DFT results

CuLi7 [Pmmm] by MS2 (remark: doubtful: it includes the strain energy of another functional's geometry) → energy relative to the Cmmm structure 7.76 meV/atom
Hf4CO [I41md] by SevenNet-0 (machine-learned potential) → energy relative to the Cmmm structure 4.31 meV/atom
U3O8 [P-31m] by hybrid DFT (HSE06) (remark: doubtful: it includes the strain energy of another functional's geometry) → energy relative to the Cmmm structure 325.7 meV/atom
AlCo3Mo2 [P63/mmc] by vdW-DF3-opt2 (remark: doubtful: it includes the strain energy of another functional's geometry) → energy relative to the Cmmm structure -41.80 meV/atom
Mo5Ti3 [P4/mmm] by OFR2 (remark: doubtful: it includes the strain energy of another functional's geometry) → energy relative to the Cmmm structure -47.31 meV/atom
Ni5Ti [C2/m] by DFT (LDA) (remark: doubtful: it includes the strain energy of another functional's geometry) → energy relative to the Cmmm structure 12.73 meV/atom
ZnPd4La [P-6m2] by DFT (LDA) (remark: doubtful: it includes the strain energy of another functional's geometry) → energy relative to the Cmmm structure 68.83 meV/atom
CuPt5 [P-62m] by DFT (LDA) (remark: doubtful: it includes the strain energy of another functional's geometry) → energy relative to the Cmmm structure 91.02 meV/atom
Zr2FeRh [P4/mmm] by mBEEF (remark: doubtful: it includes the strain energy of another functional's geometry) → energy relative to the Cmmm structure -7.63 meV/atom
La4PTe3 [R-3m] by HSE12s (remark: doubtful: it includes the strain energy of another functional's geometry) → energy relative to the Cmmm structure 8.98 meV/atom